Simulation summary

Compound & Space group & System & Theory & Remark & Formation enthalpy [eV atom⁻¹] & observed \\
\hline
NiAg$_{2}$In$_{3}$ & P3m1 & - & RPA@r2SCAN & - & 0.13 & - \\
Ru3Si2B2 & Cmmm & - & optB88-vdW & - & -0.12 & - \\
Ru$_{2}$Co$_{3}$Ga & Cmmm & - & PET-OMat-S (machine-learned potential) & - & 0.08 & - \\
TiMnTe4 & P-3m1 & - & BEEF-vdW & - & -0.45 & - \\
Ti$_{2}$Cr$_{2}$C$_{3}$ & R$\bar{3}$m & - & PET-OMat-S (machine-learned potential) & - & -0.24 & - \\
BaNbP$_{2}$ & R$\bar{3}$m & - & PBEsol & - & -0.85 & - \\
Li$_{2}$HgSiSTe$_{3}$ & Cm & - & HSE06 & - & -0.65 & - \\
Pd2PtCd2Se8 & C2/m & - & rSCAN & doubtful: it includes the strain energy of another functional's geometry & -0.36 & - \\
Zr$_{3}$CuP & Cmcm & - & BEEF-vdW & - & -0.59 & - \\
B$_{5}$AlN$_{4}$P$_{2}$ & R3 & - & HSE06 & doubtful: it includes the strain energy of another functional's geometry & -0.63 & - \\
InSbSe3 & Cmc21 & - & r2SCAN+D3(BJ) & - & -0.47 & - \\
NbVB$_{2}$ & P$\bar{1}$ & - & rVV10 & doubtful: it includes the strain energy of another functional's geometry & -0.67 & - \\
Mg$_{2}$TiO$_{4}$ (magnesium orthotitanate) & I$\bar{4}$2d & - & PBEsol & - & -2.90 & Mg2TiO4 (Fd-3m): formation enthalpy = -2164 kJ/mol (298 K) \\
HgFeRh$_{4}$Al$_{2}$ & P4/mmm & - & MACE-MPA-0 (machine-learned potential) & - & -0.47 & - \\
AgPd2Zn & Fm-3m & started as Fm-3m & PBEsol & - & -0.30 & - \\
VRu$_{7}$ & Fm$\bar{3}$m & - & HSE06 & - & 0.00 & - \\
PbMoF$_{6}$ & R$\bar{3}$m & - & MS-B86bl & doubtful: it includes the strain energy of another functional's geometry & -2.15 & - \\
ZrPt$_{2}$Se$_{4}$Te$_{2}$ & P3m1 & - & HSE06 & doubtful: it includes the strain energy of another functional's geometry & -0.74 & - \\
Ga2Sb2Te5Se & P1 & - & PET-OMat-S (machine-learned potential) & - & -0.21 & - \\
Lu$_{3}$CoO & R$\bar{3}$c & - & r²SCAN & - & -1.30 & - \\
Li$_{2}$SOH$_{2}$ & P1 & ordering with P1 symmetry, 58% of pairs unlike & HSE06 & - & -1.18 & - \\
Mg2HgZn2Te5 & I-4m2 & - & r²SCAN & - & -0.67 & - \\
SrCa$_{4}$Ag$_{5}$ & P4/mmm & - & r2SCAN+SOC & doubtful: it includes the strain energy of another functional's geometry & -0.27 & - \\
SrMg2Au2Pb2 & R-3m & - & r²SCAN & - & -0.47 & - \\
CaSe$_{2}$ & C2/c & - & PET-OMAD-S (machine-learned potential) & - & -1.28 & - \\
AsAl$_{3}$N$_{3}$Sb & Cm & - & r2SCAN-L & doubtful: it includes the strain energy of another functional's geometry & -0.74 & - \\
Li$_{2}$HgSiS$_{3}$Se & Cm & ordering with Cm symmetry, 50% of pairs unlike & r²SCAN & - & -0.95 & - \\
SrZn4Ge3 & P4/mmm & - & PBEsol+D3(BJ) & - & -0.24 & - \\
Zr$_{4}$RhPdP$_{2}$ & Pm & - & r²SCAN & doubtful: it includes the strain energy of another functional's geometry & -1.10 & - \\
RhAuCu$_{4}$ & Pmmm & - & PBEsol & - & 0.04 & - \\
C18H12Cl4 & P-1 & - & r2SCAN+D3(BJ) & - & -0.07 & - \\
Bi$_{2}$Te$_{3}$ (bismuth telluride) & C2/m & - & vdW-DF2 & - & -0.21 & Bi2Te3 (R-3m): formation enthalpy = -77.4 kJ/mol (298 K) \\